Within r2SCAN meta-GGA, a neutral barium vacancy defect in Ba2SrPd9 in C2/m (36-atom cell, from the pure elements) is found to have a formation energy of 2.86 eV.

A (100)-oriented surface of Ca3PdZn8 in C2/m (4.4 Å film) was studied in optB88-vdW (remark: doubtful: it includes the strain energy of another functional's geometry), where its surface energy equals 1.26 J/m².

The (11-20) surface of Ag4CuIn in P3m1 (5.9 Å film) was studied in MACE-MPA-0 (machine-learned potential), where its surface energy equals 0.60 J/m².

A (110)-oriented surface of Rh2Pt3 in I4/mmm (3.9 Å film) was studied in PET-MAD-S 1.6 (machine-learned potential), where its surface energy equals 2.37 J/m².